First-principles data

Si<sub>0.5</sub>Ge<sub>0.5</sub>(100)-(2×1), with one F on each dimer atom, etch step (*Si)GeF3 + HF(g) → *SiH + GeF4(g) (HF breaking the last Ge-Si back bond; once the site has reacted with 2 F2), starting geometry around one Ge atom: Ge-F bonds of 1.70, 1.74 and 1.75 Å, Ge-Si bond of 2.38 Å, in a cell of 1.22 nm² by rev-vdW-DF2//r²SCAN+rVV10 (remark: r2SCAN+rVV10 missed its lab check on barriers; one random arrangement of the alloy) -> activation energy from the adsorbed state 1.96 eV, E<sub>TS</sub> − E<sub>separated</sub> reactants 1.70 eV, reverse activation barrier relative to the adsorbed products 2.05 eV, maximum energy climb along the path through desorption, from any state to a later one 1.96 eV